compound, symmetry, system, method, remark, result, experimental value
SrLa3Sc2Mg2Ge4H3, P4/nmm, -, r2SCAN, -, mean surface energy of the equilibrium shape 0.72 J/m²; share of the equilibrium shape on its main form of face 59 %; flatness of the equilibrium shape 2.88; elongation of the equilibrium shape 1; sphericity of the equilibrium shape 0.75; formation energy of a 5 nm particle -0.630 eV per atom, -
Na2La2Ti2GeO10, I4/mmm, face: (0 0 1), r2SCAN, -, mean surface energy of the equilibrium shape 0.77 J/m²; share of the equilibrium shape on its main form of face 55 %; flatness of the equilibrium shape 2.21; elongation of the equilibrium shape 1; sphericity of the equilibrium shape 0.79; formation energy of a 5 nm particle -2.939 eV per atom, -
ZnV7O16, Pm, -, r2SCAN, -, mean surface energy of the equilibrium shape 0.60 J/m²; share of the equilibrium shape on its main form of face 38 %; flatness of the equilibrium shape 1.41; elongation of the equilibrium shape 1.03; formation energy of a 5 nm particle -2.433 eV per atom, -
CeOsSi, P4/nmm, -, r2SCAN, -, mean surface energy of the equilibrium shape 1.04 J/m²; share of the equilibrium shape on its main form of face 57 %; flatness of the equilibrium shape 2.74; elongation of the equilibrium shape 1, -
Li3Sc2Ir3, P4/mmm, -, r2SCAN, -, mean surface energy of the equilibrium shape 1.03 J/m²; share of the equilibrium shape on its main form of face 54 %; flatness of the equilibrium shape 2.58; elongation of the equilibrium shape 1; sphericity of the equilibrium shape 0.80; formation energy of a 5 nm particle -0.413 eV per atom, -
Hf2C, Fd-3m, -, r2SCAN, -, mean surface energy of the equilibrium shape 2.17 J/m²; flatness of the equilibrium shape 1; elongation of the equilibrium shape 1; formation energy of a 5 nm particle -0.467 eV per atom, -
KPd2InGe, P4/nmm, -, r²SCAN+rVV10, -, mean surface energy of the equilibrium shape 0.40 J/m²; share of the equilibrium shape on its main form of face 62 %; flatness of the equilibrium shape 3.06; elongation of the equilibrium shape 1; sphericity of the equilibrium shape 0.72; formation energy of a 5 nm particle -0.304 eV per atom, -
CsPd10Sn2Te4, P4/mmm, -, r²SCAN+rVV10, -, mean surface energy of the equilibrium shape 0.50 J/m²; share of the equilibrium shape on its main form of face 55 %; flatness of the equilibrium shape 3.05; elongation of the equilibrium shape 1; sphericity of the equilibrium shape 0.77; formation energy of a 5 nm particle -0.414 eV per atom, -
rock-salt tantalum monocarbide, Fm-3m, face: (1 1 1), r2SCAN, -, mean surface energy of the equilibrium shape 1.68 J/m²; share of the equilibrium shape on its main form of face 100 %; flatness of the equilibrium shape 1; elongation of the equilibrium shape 1; sphericity of the equilibrium shape 0.81; formation energy of a 5 nm particle -0.507 eV per atom, TaC (phase not stated): mean surface energy 1.29 J/m² (1373 K)
SrPtO3, Pbca, face: (2 0 3), r2SCAN, -, mean surface energy of the equilibrium shape 0.78 J/m²; share of the equilibrium shape on its main form of face 48 %; flatness of the equilibrium shape 1.11; elongation of the equilibrium shape 3.23; sphericity of the equilibrium shape 0.78; formation energy of a 5 nm particle -1.604 eV per atom, -
Cu15Sn16Br, R-3m, -, r²SCAN+rVV10, with most of the surface rearranged, mean surface energy of the equilibrium shape 0.50 J/m²; share of the equilibrium shape on its main form of face 67 %; flatness of the equilibrium shape 3.58; elongation of the equilibrium shape 1; sphericity of the equilibrium shape 0.69; formation energy of a 5 nm particle 0.091 eV per atom, -
TiNbHgB3, P-3m1, -, r2SCAN, -, mean surface energy of the equilibrium shape 1.15 J/m²; share of the equilibrium shape on its main form of face 65 %; flatness of the equilibrium shape 3.86; elongation of the equilibrium shape 1; sphericity of the equilibrium shape 0.69; formation energy of a 5 nm particle -0.586 eV per atom, -